{"formula": "rhombohedral tricalcium silicate", "sg": "#160", "case": "substitutional As impurity at the Si site (AsSi), 3a (0, 0, 0.44), allowed μ_i giving the lowest defect ΔH_f", "xc": "r2SCAN with HSE06 band edges", "remark": "The perfect crystal gains by a distortion that a defect or a carrier set off in another calculation, so it is probably unstable at 0 K, and these numbers are for the undistorted form", "ΔE_f(q = +1) with the Fermi energy at the VBM [eV]": -1.90, "ΔE_f(q = 0) with the Fermi energy at the VBM [eV]": 1.66, "ΔE_f(q = -1) with the Fermi energy at the VBM [eV]": 4.11, "ΔE_f(q = -2) with the Fermi energy at the VBM [eV]": 8.49, "ΔE_f(q = -3) with the Fermi energy at the VBM [eV]": 12.90}
{"formula": "monoclinic Ag4CdSi2S7", "sg": "#9", "case": "missing S atom (VS), 4a (0.43, 0.28, 0.94), allowed μ_i giving the lowest defect ΔH_f", "xc": "r2SCAN with HSE06 band edges", "remark": "further charges may be stable", "ΔE_f(q = +2) with the Fermi energy at the VBM [eV]": 0.11, "ΔE_f(q = 0) with the Fermi energy at the VBM [eV]": 1.77, "ΔE_f(q = -1) with the Fermi energy at the VBM [eV]": 3.66, "ΔE_f(q = -2) with the Fermi energy at the VBM [eV]": 5.96}
{"formula": "orthorhombic Ca5Ga2As6", "sg": "#55", "case": "missing Ga atom (VGa), in the growth environment that most promotes this defect", "xc": "r2SCAN with HSE06 band edges", "remark": "further charges may be stable", "ΔE_f(q = -3) with the Fermi energy at the VBM [eV]": 2.85}
{"formula": "monoclinic BiIn3S4", "sg": "#9", "case": "Bi-on-In antisite (BiIn), 4a (0.03, 0.39, 0.78), allowed μ_i giving the lowest defect ΔH_f", "xc": "r2SCAN+rVV10 with HSE06 band edges", "remark": "further charges may be stable; From another starting structure this defect rearranged the whole cell, so a lower form exists, its energies are upper limits, and its levels may be wrong", "ΔE_f(q = +2) with the Fermi energy at the VBM [eV]": -0.92, "ΔE_f(q = +1) with the Fermi energy at the VBM [eV]": -0.08, "ΔE_f(q = 0) with the Fermi energy at the VBM [eV]": 0.65}